Task: estimate the PBE result for Ba₂ZrVS₆ in No. 164 (+1.5% (112̄0) biaxial strain, out-of-plane dimension fixed).
Answer: magnetic moment 0.06 μB per atom